monoclinic Fr3HBrCl (space group C2/m); AM05; calculated band gap 2.60 eV
monoclinic NbV2Mo3 (space group C2/m); hybrid DFT (HSE06); calculated band gap 0.00 eV
tetragonal Rh2CdIn (space group P4/mmm); hybrid DFT (HSE06); calculated band gap 0.00 eV
tetragonal La2AuCu (space group P4/mmm); r2SCAN+SOC; calculated band gap 0.00 eV